LDA predicts that full-Heusler MnCo$_2$Si(110) surface (3.9 Å thick) has a surface energy γ of 2.61 J m⁻².
PBE predicts that FeB-type YNi(001) surface (8.2 Å thick) has a surface energy γ of 1.29 J m⁻².
PBE gives Fe$_2$CoNi(110) surface (space group Pmmm) (4.1 Å thick) a surface energy γ of 2.02 J m⁻².
r²SCAN predicts that the (010) surface of Sb4S3Te3 (space group C2/m) (4.1 Å film) (remark: doubtful: it includes the strain energy of another functional's geometry) has a surface energy γ of 0.07 J m⁻².
WC predicts that Li$_2$AgSn$_2$(001) surface (space group I4$_1$/amd) (14.9 Å thick) (remark: doubtful: it includes the strain energy of another functional's geometry) has a surface energy γ of 1.12 J m⁻².
PBEsol gives ScAuGe(11$\bar{2}$0) surface (space group P6$_3$mc) (8.6 Å thick) a surface energy γ of 1.50 J m⁻².
Experiment gives the (110) surface of InP (F-43m) a surface energy of 0.86 J/m² ((110) face, fracture surface energy). PBE predicts that zinc-blende indium(III) phosphide(110) surface (4.2 Å thick) has a surface energy γ of 0.47 J m⁻².
WC gives the (110) surface of zinc-blende BP (space group F-43m) (11.3 Å film) (remark: doubtful: it includes the strain energy of another functional's geometry) a surface energy γ of 2.20 J m⁻².
PBE predicts that rock-salt cadmium(II) telluride(110) surface (space group Fm$\bar{3}$m) (8.6 Å thick) has a surface energy γ of 0.25 J m⁻².
PBEsol gives Sc$_2$In(10$\bar{1}$0) surface (space group P6$_3$/mmc) (13.0 Å thick) a surface energy γ of 1.41 J m⁻².
PBEsol gives the (11-20) surface of CdZnO2 (space group P3m1) (6.8 Å film) a surface energy γ of 0.76 J m⁻².
SevenNet-l3i5 (machine-learned potential) gives YVSi$_2$(010) surface (space group Pmc2$_1$) (5.4 Å thick) a surface energy γ of 1.33 J m⁻².
LDA predicts that VCoSi(110) surface (space group F$\bar{4}$3m) (11.4 Å thick) (remark: doubtful: it includes the strain energy of another functional's geometry) has a surface energy γ of 3.11 J m⁻².
PET-OMat-S (machine-learned potential) gives SiGeO$_4$(100) surface (space group P2$_1$) (13.2 Å thick) a surface energy γ of 1.49 J m⁻².
PBEsol predicts that TiNiSi$_2$(001) surface (space group Pmmn) (14.5 Å thick) has a surface energy γ of 1.39 J m⁻².
MACE-MPA-0 (machine-learned potential) predicts that β-MoNi$_4$(110) surface (12.2 Å thick) has a surface energy γ of 2.75 J m⁻².
r²SCAN gives TaSi(0001) surface (space group P6$_3$/mmc) (19.7 Å thick) (remark: doubtful: it includes the strain energy of another functional's geometry) a surface energy γ of 1.41 J m⁻².
PBEsol gives RuAl$_2$(100) surface (space group I4/mmm) (4.7 Å thick) (remark: doubtful: it includes the strain energy of another functional's geometry) a surface energy γ of 2.75 J m⁻².
SevenNet-l3i5 (machine-learned potential) gives the (110) surface of FeCu3 (space group P4/mmm) (5.4 Å film) a surface energy γ of 1.67 J m⁻².
revPBE predicts that TaIrSi$_2$(100) surface (space group Pmn2$_1$) (10.3 Å thick) (remark: doubtful: it includes the strain energy of another functional's geometry) has a surface energy γ of 1.29 J m⁻².
MACE-MPA-0 (machine-learned potential) gives FeCo$_2$Pt$_3$(110) surface (space group P4/mmm) (5.6 Å thick) a surface energy γ of 2.06 J m⁻².
r²SCAN predicts that W$_3$MoSi$_8$(010) surface (space group Cmmm) (7.9 Å thick) (remark: doubtful: it includes the strain energy of another functional's geometry) has a surface energy γ of 2.53 J m⁻².
SevenNet-0 (machine-learned potential) predicts that molybdenum monophosphide(10$\bar{1}$0) surface (space group P6$_3$/mmc) (11.1 Å thick) has a surface energy γ of 1.15 J m⁻².
r²SCAN gives Ga$_2$CO(11$\bar{2}$0) surface (space group R3m) (6.6 Å thick) a surface energy γ of 1.29 J m⁻².